{"formula": "the reaction PCH3* → CH3* + P* on Al/Cu-terminated η2-CuAl(001) (axes b < c < a)", "xc": "rev-vdW-DF2", "C–P distance in the transition state, breaking bond [Å]": 2.24, "magnitude of the imaginary vibrational wavenumber at the saddle point, slab kept rigid [cm-1]": 357, "Bader charge on the adsorbate in the transition state (net) [e]": -1.33, "ZPE(TS) − ZPE(reactant state) [eV]": -0.07}